| formula | symmetry | system | functional | mean distance from N to 3 Si neighbours (for the defect's N, 64-site cell, one k-point) [Å] |
|---|---|---|---|---|
| diamond cubic Si | Fd-3m | Te on Si's site next to interstitial N, charge +1, Cs symmetry | PBEsol at r2SCAN's lattice | 1.740 |